First-principles data

Calculations on a free-standing (100) film of 8 cation layers cut from tetragonal (P42/nmc) HfO2 (indexed on a 3.6 × 3.6 × 5.2 Å cell, with 2 × (O replaced by 2 F) on each face per 37 Å² cell) with r2SCAN+rVV10 (remark: not checked against measurements) yield an energy of the crystal that it was cut from relative to the bulk monoclinic (P21/c) phase of 127.8 meV per cation.
With B2GP-PLYP-D3(BJ)//ωB97X-D3(BJ), we obtain for gaseous CF3CH=CF2 (name: 1,1,3,3,3-pentafluoropropene) a vertical ionization energy of 11.21 eV, an adiabatic ionization energy of 10.66 eV and an adiabatic electron affinity of 0.03 eV.
Calculations on interstitial Ar in hexagonal La2O3 (space group P-3m1) with HSE06 (remark: the carriers may be the host's own; a lower state may be missing; the guest may have taken a host atom's site; r2SCAN misplaces the host's 4f levels; the host's gap may be too narrow; this method missed its lab check) yield a transition level above valence band (+2/0) of 1.36 eV and a transition level below conduction band (+2/0) of 3.92 eV.
With ωB97M-V//ωB97X-D3(BJ), we obtain for the electron-induced heterolysis SiCl(OH)$_{2}$ → SiCl(OH)⁺ + OH⁻ in the gas phase (remark: not checked against measurements) a thermochemical threshold energy at 0 K of 10.99 eV.